First-principles data

MS-B86bl run on Sr2AgPdAu8 (space group P-6m2), 1 + 1 superlattice (remark: doubtful) finished: mean density of states in a window of roughly ±0.4 eV centred on EF = 0.300 states/eV per atom
LAK run on B19 WIr finished: mean density of states in a window of roughly ±0.4 eV centred on EF = 0.599 states/eV per atom
MGGAC run on IrRhGe₂ (space group Pmc2₁), 1:1 superlattice finished: mean density of states in a window of roughly ±0.4 eV centred on EF = 0.453 states/eV per atom
MS-B86bl run on CrTi₂HfC₄ (space group Cm) finished: mean density of states in a window of roughly ±0.4 eV centred on EF = 0.297 states/eV per atom, electron spin polarization in an energy window around EF = 46.62 %, largest on-site spin moment = 1.790 Bohr magnetons
mBEEF run on La₂PdPtGe₄ (space group Amm2), 1:1 superlattice finished: mean density of states in a window of roughly ±0.4 eV centred on EF = 0.383 states/eV per atom
LDA run on Ti₂Ta₂GeSi (space group P4mm) finished: mean density of states in a window of roughly ±0.4 eV centred on EF = 0.624 states/eV per atom
HSE06 run on Zr₂SnPt (space group C2/m), 2:2 superlattice finished: mean density of states in a window of roughly ±0.4 eV centred on EF = 0.520 states/eV per atom
HISS+SOC run on Ti₃SnN (space group Cmcm) finished: mean density of states in a window of roughly ±0.4 eV centred on EF = 0.413 states/eV per atom
AM05 run on SrNiPdGaSi (space group P4/nmm), 1:1 superlattice finished: mean density of states in a window of roughly ±0.4 eV centred on EF = 0.569 states/eV per atom
HISS run on TaNbS₄ (space group P3̄m1), 4:4 superlattice finished: mean density of states in a window of roughly ±0.4 eV centred on EF = 0.564 states/eV per atom
HSE06 run on Mg₂Pt₂AlGa (space group P6̄m2), 1:1 superlattice finished: mean density of states in a window of roughly ±0.4 eV centred on EF = 0.250 states/eV per atom
SCAN+rVV10 run on FeCo₃Ga₂ (space group Cmmm) finished: mean density of states in a window of roughly ±0.4 eV centred on EF = 0.497 states/eV per atom, electron spin polarization in an energy window around EF = -15.77 %, largest on-site spin moment = 2.974 Bohr magnetons
PBEsol run on LuTaN₂ (space group P6₃/mmc) finished: mean density of states in a window of roughly ±0.4 eV centred on EF = 0.035 states/eV per atom
LDA run on MnCr (space group Pm-3m), 1 + 1 superlattice finished: mean density of states in a window of roughly ±0.4 eV centred on EF = 1.550 states/eV per atom, largest on-site spin moment = 0.000 Bohr magnetons
AM05 run on NbVRu₄Zn₂ (space group P4/mmm), 2:2 superlattice finished: mean density of states in a window of roughly ±0.4 eV centred on EF = 0.676 states/eV per atom
r2SCAN run on IrCo₂Ni₂ (space group P4/n), 2:2 superlattice finished: mean density of states in a window of roughly ±0.4 eV centred on EF = 0.986 states/eV per atom, electron spin polarization in an energy window around EF = -51.13 %, largest on-site spin moment = 1.924 Bohr magnetons
r2SCAN run on FePd2Ag (space group P4/mmm) finished: mean density of states in a window of roughly ±0.4 eV centred on EF = 0.575 states/eV per atom, electron spin polarization in an energy window around EF = -58.59 %, largest on-site spin moment = 3.466 Bohr magnetons
PBEsol run on VRh (space group Cmmm) finished: mean density of states in a window of roughly ±0.4 eV centred on EF = 0.908 states/eV per atom
rev-vdW-DF2 run on ReWTe4 (space group P-6m2), 1 + 1 superlattice finished: mean density of states in a window of roughly ±0.4 eV centred on EF = 0.559 states/eV per atom, electron spin polarization in an energy window around EF = 6.91 %, largest on-site spin moment = 0.384 Bohr magnetons
r2SCAN run on Ag₂SnAsSe₂S₂ (space group P1), 2:2 superlattice (remark: doubtful: the cells may differ in a second way, such as a distortion that only some of them made, so their differences needn't come from the stated change) finished: mean density of states in a window of roughly ±0.4 eV centred on EF = 0.333 states/eV per atom
r2SCAN run on Ni₃Sb (space group P6₃/mmc) finished: mean density of states in a window of roughly ±0.4 eV centred on EF = 0.762 states/eV per atom
PBEsol run on BaSrZn₄Bi₄ (space group P4/mmm), 1:1 superlattice (remark: doubtful: the k-mesh, or the interpolation on it, may be too coarse) finished: mean density of states in a window of roughly ±0.4 eV centred on EF = 0.300 states/eV per atom
PBEsol run on HfTiFe₈Zn₂ (space group P4̄m2), 1:1 superlattice (remark: doubtful) finished: mean density of states in a window of roughly ±0.4 eV centred on EF = 0.818 states/eV per atom, electron spin polarization in an energy window around EF = -2.04 %, largest on-site spin moment = 1.589 Bohr magnetons
LDA run on HfTiWAl₂Ga (space group P2/m), 2:2 superlattice finished: mean density of states in a window of roughly ±0.4 eV centred on EF = 0.684 states/eV per atom
PBEsol run on TiFe₂Al (space group Fm3̄m) finished: mean density of states in a window of roughly ±0.4 eV centred on EF = 0.944 states/eV per atom, electron spin polarization in an energy window around EF = -49.85 %, largest on-site spin moment = 0.572 Bohr magnetons
HSE06 run on orthorhombic Ti₃Sn finished: mean density of states in a window of roughly ±0.4 eV centred on EF = 0.670 states/eV per atom
PBEsol run on V₂SiGeO₄ (space group R3̄m), 2:2 superlattice (remark: doubtful: it relaxed to a cell whose proportions differ from the given one's by over 8%) finished: mean density of states in a window of roughly ±0.4 eV centred on EF = 0.568 states/eV per atom, electron spin polarization in an energy window around EF = 2.46 %, largest on-site spin moment = 0.300 Bohr magnetons
PBEsol run on Ta4Al3Si3 (space group P2/m), 1 + 1 superlattice finished: mean density of states in a window of roughly ±0.4 eV centred on EF = 0.459 states/eV per atom
r2SCAN run on ZrTiNi₄ (space group Cmmm) finished: mean density of states in a window of roughly ±0.4 eV centred on EF = 0.866 states/eV per atom
PBEsol run on Y₂Ni₂Cu₂ZnCd (space group Pc), 2:2 superlattice finished: mean density of states in a window of roughly ±0.4 eV centred on EF = 0.584 states/eV per atom
PBEsol run on Ti₃Ag (space group Pm3̄n) finished: mean density of states in a window of roughly ±0.4 eV centred on EF = 1.249 states/eV per atom
LDA run on VCoSi (space group P6₃/mmc) finished: mean density of states in a window of roughly ±0.4 eV centred on EF = 1.036 states/eV per atom